- am-InGaZnO4, O atom (bonded to 2 In, 1 Ga and 1 Zn; to 2 In and 1 Zn without the defect; 3.97 Å from the defect) at interstitial H (charge -1; as H on metal; nearest metals Zn at 1.6 Å, In at 2.0 Å, Zn at 2.5 Å, Zn at 2.5 Å and Ga at 3.0 Å): LAK on r²SCAN geometries (remark: such values missed their lab check; a learned potential made the glass; usually not the lowest form at this charge; the sign means little, as η is near 1) oxygen-17 quadrupolar coupling C_Q -1.75 MHz